According to r²SCAN, V_Ga-mediated Zn_Ga diffusion in GaN (path: the lowest for long-range travel within one plane, charge -4) (remark: the pair may not be bound; a rival form or path lies close; not checked against measurements) has an Em(ΔV/V0 = -1.5%, hydrostatic strain) of 2.145 eV, an Em(ΔV/V0 = +1.5%, hydrostatic strain) of 2.231 eV, a migration energy at -2% biaxial strain in the (001) plane of 2.062 eV, a migration energy at +2% biaxial strain in the (001) plane of 2.302 eV, an activation energy for migration in the most favorable orientation, uniaxially stressed along [100] to -1% strain of 2.064 eV and an activation energy for migration in the most favorable orientation, uniaxially stressed along [100] to +1% strain of 2.140 eV.
According to r²SCAN, helium diffusing interstitially in 4H-CSi (path: the lowest for long-range travel within one plane, charge 0) (remark: a rival form or path lies close; not checked against measurements) has an Em(ΔV/V0 = -1.5%, hydrostatic strain) of 2.205 eV, an Em(ΔV/V0 = +1.5%, hydrostatic strain) of 2.111 eV, a migration energy at -2% biaxial strain in the (001) plane of 2.169 eV, a migration energy at +2% biaxial strain in the (001) plane of 2.138 eV, an activation energy for migration in the most favorable orientation, uniaxially stressed along [100] to -1% strain of 2.132 eV and an activation energy for migration in the most favorable orientation, uniaxially stressed along [100] to +1% strain of 2.099 eV.
At the r²SCAN level, hydrogen diffusing interstitially in polar orthorhombic HfO₂ (space group Pca2₁) (path: the lowest for long-range travel along one line, charge +1) (remark: a rival form or path lies close; not checked against measurements) shows an Em(ΔV/V0 = -1.5%, hydrostatic strain) of 0.834 eV, an Em(ΔV/V0 = +1.5%, hydrostatic strain) of 0.818 eV, a migration energy at -2% biaxial strain in the (001) plane of 0.897 eV, a migration energy at +2% biaxial strain in the (001) plane of 0.729 eV, an Em under [100] uniaxial stress at -1% strain of 0.840 eV and an Em under [100] uniaxial stress at +1% strain of 0.810 eV.